Calculated properties

c-Si, nearest-neighbor C_{i}–Al_{Si} pair, charge 0, spin 1/2, about C2v symmetry, nucleus: Si with 4 Si at 2.35 to 2.36 Å, 8.95 Å from the atom with the most spin, mean of 4 alike
functional: DFT-HSE06
net spin on the atom (in its Voronoi cell): 0.003 electrons

4H-SiC (P63mc), nearest-neighbor Vac_{Si}–C_{Si} pair, 4H polytype, charge -2, spin 1, on the hexagonal site of Si and the quasi-cubic site of Si, about C1 symmetry, nucleus: C with 3 Si at 1.80 to 1.81 Å, 3.39 Å from the atom with the most spin
functional: r2SCAN on HSE06 geometries
net spin on the atom (in its Voronoi cell): 0.320 electrons